Simulation summary

Calculations on gaseous ZrF3Cl (name: chlorotrifluorozirconium) with binary-encounter-Bethe (BEB) theory on Hartree-Fock orbitals with an ωB97M-V threshold (remark: not checked against measurements; Hartree-Fock's electronic state may differ from DFT's) yield an electron-impact ionization rate coefficient (Maxwellian electrons, kT = 2 eV) of 6.2e-17 m³/s, an electron-impact ionization rate coefficient (Maxwellian electrons, kT = 3 eV) of 7.5e-16 m³/s, an electron-impact ionization rate coefficient (Maxwellian electrons, kT = 5 eV) of 6.7e-15 m³/s and an electron-impact ionization rate coefficient (Maxwellian electrons, kT = 10 eV) of 4.5e-14 m³/s.

Calculations on Re on Cu's site in θ-CuAl2 [I4/mcm] with DFT (PBEsol) (remark: not checked against measurements) yield a change in formation energy at a hydrostatic volume change of -1.5% of 69 meV, a change in formation energy at a hydrostatic volume change of +1.5% of -63 meV, a change in formation energy at -2% biaxial strain in the (001) plane of 167 meV, a change in formation energy at +2% biaxial strain in the (001) plane of -150 meV, a change in formation energy at -1% strain under uniaxial stress along [100] of 25 meV and a change in formation energy at +1% strain under uniaxial stress along [100] of -25 meV.

With PBE0-D3(BJ), we obtain for gaseous AlEt3(NCMe) (NCMe: acetonitrile) a dipole moment of 7.40 D, a HOMO energy of -6.06 eV, a calculated HOMO-LUMO gap of 5.23 eV, a zero-point energy of 630.8 kJ/mol, a standard entropy at 298 K of 538 J/(mol K) and a harmonic wavenumber of the strongest infrared band of 3010 cm-1.

With r²SCAN+rVV10, we obtain for one Nb atom on free-standing monolayer h-BN with a six-atom hole (one ring) (where it lands) a Bader charge of Nb of 1.26 e, a Hirshfeld moment of Nb of 2.26 μB, a net spin moment of 3 μB, a shortest Nb-N distance of 2.11 Å and a shortest Nb-B distance of 2.33 Å.